Computed values

Calculations on ordered Sn₀.₅Ge₀.₅ [P2/c] with PET-OMAD-S (machine-learned potential) yield an atomic volume of 22.6 A^3/atom.